When a Cl atom (in ClH2Si; bonded to Si, and to Ti of the surface) of reacted SiH2Cl2 (split into ClH2Si (on Ti) and Cl (on Ti)) on bare, unpassivated (100) TiN (adsorption density 0.86 nm⁻²) is calculated with r2SCAN on r2SCAN+rVV10 geometries (remark: other products may be lower), the Bader atomic charge q(Cl) in the electronic ground state is -0.76 e, the q_Bader(Cl) with the core hole (hole charge included) is -0.07 e and the extra electrons in the adsorbate's Bader volumes with the core hole relative to the ground state (overestimate of charge transfer) is 0.44.

When pseudomorphic Ta/Mg(0001) is calculated with GGA-PBEsol (remark: the same calculation in r2SCAN+rVV10 missed its lab check on wetting), the formation energy per atom of monolayer 1 relative to the unstrained bulk metal (negative = wetting) is 2.11 eV, the energy per atom to add ML 2, referenced to strain-free bulk metal is -0.21 eV, the energy per atom to add ML 3, referenced to strain-free bulk metal is 0.33 eV, the areal energy cost of depositing the first monolayer from the bulk metal (negative if favorable) is 3.87 J/m², the monolayer binding energy per adatom, relative to atoms in vacuum, for the first ML (> 0 if bound) is 6.82 eV and the ΔE_bury per atom (first ML beneath one substrate layer) is -0.89 eV.

We ran RPBE on r2SCAN geometries on a Co atom occupying a B lattice site (Co_{B}) in niobium diboride (NbB2) (space group P6/mmm) (remark: not checked against measurements) and found that its Co impurity formation energy, referenced to bulk Co and bulk B is 0.19 eV.

When a Si atom (bonded to 2 O at 1.62 to 1.64 Å and 2 Si at 2.33 to 2.37 Å; 0.2 Å into the amorphous SiO2 from the interface) in a stack of relaxed-Si0.5Ge0.5(001)/SiO2 heterostructure is calculated with r2SCAN ΔSCF on HSE06 geometries (remark: atoms' shifts narrowly missed their lab check; one small model of the interface; the alloy is an ordered stand-in; the frozen core made Si's shifts 12% too large in test molecules; includes this model's interface dipole), the ΔBE(Si 2p) vs. the Si0.5Ge0.5 interior mean is 1.57 eV.

When Cu on Al's site in α-Al2O3 (space group R-3c) (charge 0, spin 1, about C3 symmetry, nucleus: Al with 6 O at 1.86 to 1.97 Å, 2.64 Å from the atom with the most spin) is calculated with r2SCAN on HSE06 geometries (remark: the isotropic part lacks core polarization), the ²⁷Al isotropic hyperfine coupling constant is -4.08 MHz and the b(²⁷Al) = (A_∥ − A_iso)/2 is 0.67 MHz.

We ran r2SCAN+rVV10//rev-vdW-DF2 on WCl5* + AlH3Cl* → WHCl5* + AlH2Cl* on W(110) (remark: this method puts whole depositions too far uphill; a pose with a barely broken bond is lower) and found that its reaction energy for separately adsorbed reactants and products is 0.97 eV.

We ran r2SCAN + transition-state theory with r2SCAN vibrations on cobalt disilicide (CoSi2) (space group Fm-3m) (0.2 at.% Si-rich) (remark: this method missed its lab check on diffusion in compounds; a lower path may exist) and found that its E_a of the net-transport (non-tracer) diffusivity of Si at 300 °C is 2.76 eV and its diffusion activation volume of Si, net mass transport rather than tracer is 0.53 atomic volumes.

When the surface reaction CH3CC* → CH2CC* + H* on the Si-terminated MnP-type RhSi(011) surface (axes b < a < c) is calculated with RPBE//rev-vdW-DF2 (remark: not checked against measurements), the reaction energy for separately adsorbed reactants and products is 0.95 eV.

We ran r2SCAN with HSE06 band edges on Zn on Hf's site in HfSiO4 (space group I41/amd) (in the growth that favours it most, with chemical potentials relative to the elements of -2.3 eV for Zn and -9.45 eV for Hf) (remark: not checked against measurements) and found that its charge-state 0 formation energy (E_F at the VB maximum) is 5.51 eV, its charge-state -2 formation energy (E_F at the VB maximum) is 7.65 eV and its midgap formation energy is 0.40 eV.

We ran harmonic transition-state theory on r2SCAN+rVV10//rev-vdW-DF2 on the reaction CHCHC(C(C)(CH))CHCHC* → CHCHCCHCHC* + CHCC* on Ru(10-11) (remark: the same calculation in rev-vdW-DF2 missed its lab check on barriers) and found that its 200 °C forward rate constant, log10(k/s⁻¹) is 2.0, its 300 °C forward rate constant, log10(k/s⁻¹) is 4.1, its 400 °C forward rate constant, log10(k/s⁻¹) is 5.5 and its log₁₀(k_−1/s⁻¹), reverse step, per site with θ = 1 for each reacting adsorbate, T = 300 °C is -3.3.

When Si-N bond breaking by H2O (H3PO4-assisted, aqueous, Si3N4 cluster model Si(OH)3-NHSiH3) (plus 3 explicit H2O, etchant conc. 1 M, proceeding associatively) is calculated with ωB97M-V/C-PCM//B3LYP-D4 (remark: this method missed its lab check; ωB97M-V's Si-N barriers are far below those from measured etch rates), the Gibbs free energy barrier at 25 °C (largest rise from the reactants or any preceding minimum) is 44.1 kJ mol⁻¹ and the log10 of the pseudo-first-order Eyring rate constant per bond in s⁻¹ at 25 °C and 1 mol/L etchant is 5.1.

We ran transition-state theory on r2SCAN+rVV10 on the reaction HfCpCl3 → Hf(C5H5)Cl2* + Cl* (HfCpCl3 = trichloro(cyclopentadienyl)hafnium) on pristine Pt(111) (in-plane cell area 1.07 nm², pressure of the gas 10 Pa) (remark: this method missed its lab check on sticking probabilities; its electronic state is in doubt) and found that its log10 A (s⁻¹), reaction from the adsorbed state, 250 °C is 12.7 and its log10 of the rate constant from the adsorbed state in s⁻¹ at 250 °C is 10.6.

When the reaction Cu(P(CH3)3)(acac)(g) + 3 AlH3(N(CH3)3)(g) → CuAl2(s) + AlH2(acac)(g) + 3 N(CH3)3(g) + P(CH3)3(g) + 7/2 H2(g) (acac: acetylacetonate) is calculated with RPBE//rev-vdW-DF2 (remark: this method missed its lab check, putting depositions too far uphill), the ΔE_elec of reaction is -2.29 eV, the free energy of reaction, ΔG_r, at 200 °C and a partial pressure of 1 bar for each gas is -5.12 eV, the free energy of reaction, ΔG_r, at 300 °C and a partial pressure of 1 bar for each gas is -5.66 eV and the free energy of reaction, ΔG_r, at 400 °C and a partial pressure of 1 bar for each gas is -6.20 eV.

We ran LDA on r2SCAN+rVV10 geometries on brookite TiO2(100) (Pbca, free-standing slab, 6 cation layers) (hkl in the 9.2 × 5.4 × 5.1 Å cell setting, 1 H2O/28 Å² adsorbed on each face) (remark: not checked against measurements; sensitive to the arrangement of H) and found that its abs(E_vac(top face) − E_vac(bottom face)) is 0.00 eV.

When an In atom (bonded to 5 O; 3.93 Å from the defect) at an O vacancy (charge +2; the missing O was bonded to 1 Ga and 3 Zn; nearest metals Ga at 1.8 Å, Zn at 2.0 Å, Zn at 2.2 Å, Zn at 2.7 Å and In at 3.6 Å) in amorphous In-Ga-Zn-O (In:Ga:Zn = 2:1:2) is calculated with r²SCAN (remark: not checked against measurements; a learned potential made the glass; without the cell's charged background, about 0.2 eV higher per unit of positive charge; with the core hole its sign may differ), the initial-state In 1s core-level binding energy shift relative to the In average in the defect-free film is -0.11 eV and the defect-induced initial-state shift in the In 1s binding energy of the same atom is -0.15 eV.

We ran HSE on a N atom occupying an O lattice site paired with a N atom occupying an O lattice site (N_{O}–N_{O}) in monoclinic hafnium dioxide (charge +2, spin 1, on the O site with 3 Hf at a mean 2.08 Å and the O site with 3 Hf at a mean 2.08 Å, about C1 symmetry, nucleus: Hf with 6 O at 2.03 to 2.27 Å and 1 N at 2.33 Å, 3.11 Å from the atom with the most spin, mean of 2 alike) (remark: the isotropic part lacks core polarization) and found that its ¹⁷⁷Hf principal hyperfine coupling constant (smallest in magnitude) is 30.4 MHz, its ¹⁷⁷Hf HFC principal value A_ii (second largest in magnitude) is 30.6 MHz and its ¹⁷⁷Hf A-tensor eigenvalue of largest magnitude is 39.9 MHz.

We ran ωB97X-D3(BJ) on gaseous Mo(cod)(CO)3⁻ (doublet, anion of: tricarbonyl(1,5-cyclooctadiene)molybdenum) and found that its lowest net spin N_α − N_β on one CO ligand (Hirshfeld partitioning) is -0.03 and its highest integrated spin density on one carbonyl ligand (Hirshfeld partitioning) is 0.19.

We ran B3LYP-D4/C-PCM on TS1 for Si–O cleavage by H3PO4 in the SiO2 cluster model Si(OSiH3)F2-OSiH3 in aqueous solution (3 further explicit waters, etchant at 1 mol/L, associative path; at this point: Si-O forms) and found that its length of the Si–O bond to the leaving group is 1.614 Å, its imaginary frequency magnitude is 113 cm-1, its forming Si–O bond distance is 2.246 Å and its angle θ between the incipient bond and the bond to the leaving group (LG) is 83 deg.

When the (311) twin boundary in rutile SnO2 is calculated with GGA-PBEsol (remark: not checked against measurements), the grain-boundary energy, γ_GB is 0.924 J/m².

We ran LAK on r2SCAN geometries on a Ga atom (neighbours O at 1.82, 1.85 and 1.87 Å; nearest metal In at 3.01 Å; 1.54 Å from the defect) with the most spin in its sphere at an O vacancy (charge +1; the missing O was bonded to 3 In and 1 Ga; nearest metals Ga at 1.5 Å, In at 1.9 Å, In at 2.3 Å, In at 2.9 Å and Ga at 3.7 Å) in amorphous In-Ga-Zn-O (In:Ga:Zn = 3:2:1) (remark: a learned potential made the glass; this form is never the stable one in HSE06) and found that its s-orbital spin population in the atom's PAW sphere is 0.049 electrons, its p-projected spin density integrated over the atomic PAW sphere is 0.076 electrons and its on-site d spin population (PAW sphere) is 0.013 electrons.

When the band of the rock of SiH3 bonded to C (the higher in wavenumber of 2 such; 2 modes per cell) at the reacting site after the step SiH4(g) → SiH3* + H* (at the two atoms of one dimer (bare Si and bare C)) on clean (2 × 1) Si(001) surface (A_cell = 2.4 nm²) is calculated with rev-vdW-DF2 (remark: not checked against measurements; the product may have lower forms), the surface-normal component of the infrared intensity per cell is 1.9 km/mol.

When S(O)H2⁺ formation from gas-phase SO2H2 (e⁻ + SO2H2 → S(O)H2⁺ + O + 2e⁻) is calculated with ωB97M-V//ωB97X-D3(BJ) (remark: not checked against measurements), the thermodynamic threshold energy at 0 K is 14.27 eV.

When Sc4Ir7Ge6 (space group Im-3m) (r²SCAN geometry) is calculated with HSE, the average carrier speed at the Fermi level is 4.08 ×10⁵ m/s.

We ran r²SCAN on Nd-doped m-ZrO2 (P21/c), 18.8 cat% Nd, with 4.69% compensating O vacancies (0 GPa, Zr26Nd6O61 quasirandom supercell, single configuration) (remark: not checked against measurements) and found that its min(a_pc, b_pc, c_pc) is 5.241 Å, its intermediate pseudocubic lattice parameter is 5.285 Å and its max(a_pc, b_pc, c_pc) is 5.375 Å.

We ran r²SCAN on an O vacancy in a stack of amorphous HfO2 between W(110) electrodes (9.6 Å from the electrode's outer plane at interface 1, in the amorphous HfO2, at a site bonded to 2 Hf, 8.8×10¹³ per cm²) (remark: one site in one model; only metastable here; not checked against measurements) and found that its E^f at E_F of the metal electrode, vs. O2 molecules is 6.61 eV, its ΔE(O at this site → O interstitial inside the metal electrode), negative if downhill is 6.79 eV and its O transfer energy from this site to the nearer interface (negative = favourable) is 2.11 eV.

When gaseous SH(OEt) (name: ethoxohydridosulfur) is calculated with ωB97M-V//ωB97X-D3(BJ) (remark: not checked against measurements; spin-contaminated), the anion VDE is 2.35 eV.

When the gas-phase dissociative ionization e⁻ + GeMe2(tBu) → GeMe(tBu)⁺ + CH3 + 2 e⁻ is calculated with B2GP-PLYP-D3(BJ)//ωB97X-D3(BJ) (remark: not checked against measurements), the thermodynamic threshold energy at 0 K is 9.48 eV.

We ran r2SCAN+rVV10 on the band of the bend of OH bonded to Ge (mixed with the rock of CH3 bonded to N; one mode per cell) at the reacting site after the step O-H* + Hf(NMe2)4 → O-Hf(NMe2)3* + HNMe2 on Ge(100)-(2×1) surface made up of H–Ge–Ge–OH dimers with all OH groups on one side of the row (A_cell = 1.3 nm²) (remark: the product may have lower forms) and found that its proportion of the band due to the named motion is 61 %.

When a shorted capacitor of polar (Pca21) Hf0.5Zr0.5O2 (001) between Mo(110) electrodes (8 cation planes thick, ordered alloy, bcc Mo strained to fit the film, abrupt single-domain model, polarization counted from cubic fluorite, with W in place of all the outermost cations and 1 O added for each outermost cation at its top interface, polarized away from the top interface) is calculated with PBEsol on r2SCAN+rVV10 geometries (remark: not checked against measurements; the film became distorted at an interface), the E_⊥ in the film (normal to the film plane, negative if opposing P) is -3.9 MV/cm.

When a native O interstitial paired with a Hf atom occupying an In lattice site (O_{i}–Hf_{In}) in IGZO (InGaZnO4) (space group P2/m) (Ga and Zn ordered in rows, charge 0, spin 1/2, on the In site with 6 O at a mean 2.19 Å, about Cs symmetry, nucleus: In with 6 O at 2.13 to 2.28 Å, 3.04 Å from the atom with the most spin, mean of 2 alike) is calculated with HSE (remark: this charge is never the stable one; the isotropic part lacks core polarization), the ¹¹⁵In hyperfine A-tensor eigenvalue with the smallest absolute value is -11.1 MHz, the A(¹¹⁵In) principal value (second largest in magnitude) is -11.3 MHz and the A(¹¹⁵In) principal value (largest in magnitude) is -11.9 MHz.

We ran transition-state theory on ωB97M-V//r2SCAN+rVV10 on the reaction O-H* + Ir(acac)3 → O-Ir(acac)2* + Hacac (Ir(acac)3 = tris(acetylacetonato)iridium) at a full inhibitor layer of (dimethylamino)trimethylsilane (bound by SiMe3(NMe2) + H* → SiC3H9* + C2H7N; 2.8 per nm²), less one molecule per cell, on amorphous SiO2 with 4.1 OH per nm² (1.45 nm² cell, gas at 10 Pa) (remark: not checked against measurements; from a constrained structure, not a true saddle; one patch of a glass that a learned potential made; the slab has a lower form; the top may be a constrained point on the way into the layer; with estimated vibrations) and found that its log10 of the net turnover frequency in s⁻¹ at 150 °C, neglecting competing reactions is -15.6, its log10 of the net turnover frequency in s⁻¹ at 250 °C, neglecting competing reactions is -13.5 and its log10 of the net turnover frequency in s⁻¹ at 350 °C, neglecting competing reactions is -12.1.

When chlorine-doped SnO2 (space group P42/mnm) with 3.12% of the oxygen substituted (1.7×10²¹ dopant atoms/cm³) (periodic neutral dopants on C_2v sites, pristine r2SCAN cell, no SOC) is calculated with TASK on r2SCAN geometries (remark: not checked against measurements; another form is close in energy, and other methods may prefer it), the Fermi energy measured from the bottom of the conduction band for rigid filling of the undoped host bands with as many electrons is 1.494 eV and the D(E_F) for rigid bands of the pure host at matched electron density is 2.3e+21 per eV per cm³.